(La₀.₂₅Lu₀.₇₅)₂O₃ (space group Ia3̄), random mixed crystal
functional: DFT-r2SCAN
average volume per atom: 14.9 Å³/atom

S2I2O11 (space group P21/c), O vacancy, site 4e at 0.08 0.67 0.68
functional: DFT-HSE06
remark: further charges may be stable
(+2/0) level relative to the valence band maximum: 1.45 eV
(+2/0) level's depth below the conduction band minimum: 2.88 eV